| Compound | Space group | System | Theory | Remark | Binding energy (isolated defects minus complex) for Ba_Hf[0] + F_O[+] -> (Ba_Hf-F_O)[+] [eV] |
|---|---|---|---|---|---|
| monoclinic hafnium(IV) oxide | No. 14 | Ba substitutional on Hf neighboring a F substitutional on O (Ba_Hf–F_O) | DFT-r2SCAN | the host may rearrange around Ba_Hf–F_O(+1); the host may rearrange around Ba_Hf(0) | 0.63 |